{"formula": "SrLa5Cd2", "sg": "P4/mmm", "xc": "r2SCAN", "ΔHf [eV/atom]": -0.18}
{"formula": "orthorhombic BaLiI3", "sg": "Cmcm", "xc": "r²SCAN+rVV10", "ΔHf [eV/atom]": -1.80}
{"formula": "Cs2ReCl6", "sg": "Fm-3m", "xc": "r²SCAN+rVV10", "ΔHf [eV/atom]": -1.72}
{"formula": "tetragonal Ag2BaGeS4", "sg": "I-42m", "xc": "r2SCAN", "ΔHf [eV/atom]": -0.93}